Calculated properties

A (11-20) slab of Al3InAs3Sb (P3m1, trigonal) (8.3 Å film) was studied in DFT (LDA), where its E_vac − E_CBM equals 3.9 eV.
Within DFT (r2SCAN), gallium incorporated on the gold sublattice in SnAu2In2 (P-3m1, trigonal) (1 in 12) is found to have a unit-cell edge length a of 4.484 Å, a cell length c of 6.848 Å, an average distance from the dopant site to its 7 nearest neighbors of 2.903 Å and a volume change per atom of 0.229 %.
Ru3Ge (P63/mmc, hexagonal) was studied in DFT (LDA) (remark: doubtful: the average over energy may be far from the value at the Fermi level itself, and can even change the other way), where its DOS within ~0.4 eV of EF equals 1.278 states/eV per atom.
Ir3Ca2Si (R-3m, rhombohedral) was studied in HSE03+SOC, where its DOS within ~0.4 eV of EF equals 0.542 states/eV per atom.